Calculations on Y3GaN (space group Pm-3m) (-0.8% uniaxial strain along [001]) with DFT-r2SCAN yield a cell volume per atom of 21.1 Å³ per atom.
Calculations on B2NP (space group Pmn21) (pressurized to 9 GPa) with DFT-r2SCAN yield a cell volume per atom of 8.3 Å³ per atom.
With MACE-MPA-0 (machine-learned potential), we obtain for W2RuCuAl8 (space group P312) a cell volume per atom of 14.8 Å³ per atom.
With DFT-PBEsol, we obtain for B3NP2 (space group Imm2) (+1.2% uniaxial strain parallel to [001]) a cell volume per atom of 9.6 Å³ per atom.
With DFT-PBEsol, we obtain for BaEu5Ca2Mg4 (space group I4/mmm) a cell volume per atom of 35.1 Å³ per atom.
Calculations on Ir4As4TeSe3 (space group R3) with PET-OMAD-S (machine-learned potential) yield a cell volume per atom of 18.1 Å³ per atom.
Calculations on MgYAu2Cd2 (space group P-3m1) (+1.5% isotropic strain within the (0001) plane) with AM05 yield a cell volume per atom of 21.0 Å³ per atom.
With DFT-PBEsol, we obtain for Si7C (space group P-4m2) a cell volume per atom of 17.3 Å³ per atom.
Calculations on PdPtSb2 (space group P-3m1) with DFT-HSE06 yield a cell volume per atom of 20.5 Å³ per atom.
Calculations on CsBaF3 (space group R3c) with PET-MAD-S 1.6 (machine-learned potential) yield a cell volume per atom of 24.9 Å³ per atom.
Calculations on CdHg2ZnTe4 (space group P-4m2) with DFT-r2SCAN yield a cell volume per atom of 33.6 Å³ per atom.
With DFT-r2SCAN, we obtain for V2Ru3Zn (space group P4/mmm) a cell volume per atom of 13.4 Å³ per atom.
With DFT-r2SCAN, we obtain for In4N2S2Se (space group C2/m) a cell volume per atom of 20.1 Å³ per atom.
Calculations on AuCuGa2Te4 (space group I-42m) with HISS yield a cell volume per atom of 28.3 Å³ per atom.
Calculations on Ca2PdAu (space group Immm) with DFT-r2SCAN yield a cell volume per atom of 22.5 Å³ per atom.
Calculations on Rh2In3 (space group P-3m1) (pressurized to 16 GPa) with DFT-PBEsol yield a cell volume per atom of 17.1 Å³ per atom.
With r2SCAN+D3(BJ)-ATM, we obtain for CsClF6 (space group R-3) a cell volume per atom of 16.9 Å³ per atom.
With MS-B86bl, we obtain for Zr2MgAl (space group Pmmm) a cell volume per atom of 20.7 Å³ per atom.
Calculations on Co2NiAl (space group P4/mmm) (-2% uniaxial strain along [110]) with mBEEF yield a cell volume per atom of 11.0 Å³ per atom.
Calculations on ZnCu2Cl4 (space group I-42m) (pressurized to 16 GPa) with DFT-PBEsol yield a cell volume per atom of 16.0 Å³ per atom.
Calculations on RbK2LaBr6 (space group R3) (+0.5% isotropic strain within the (0001) plane) with MACE-MPA-0+D3(BJ) (machine-learned potential) yield a cell volume per atom of 41.0 Å³ per atom.
With DFT-HSE06, we obtain for Al4NPAs2 (space group P-42m) (+2% isotropic strain within the (001) plane) a cell volume per atom of 18.7 Å³ per atom.
With DFT-PBEsol, we obtain for Mg3Sn2Te5 (space group C2/m) a cell volume per atom of 28.1 Å³ per atom.
With DFT-HSE06, we obtain for Cu2HgGeS2Te2 (space group C2) (-1% isotropic strain within the (010) plane) a cell volume per atom of 24.0 Å³ per atom.